Simulation summary

r2SCAN+rVV10 gives the V(110)/Ta2O5(110) interface a spacing of 1.09 Å.
dielectric-dependent PBE0 predicts that amorphous La0.8Sc0.2O1.5 on 4H-SiC (remark: a learned potential made the glass) has a computed insulator gap of 5.325 eV.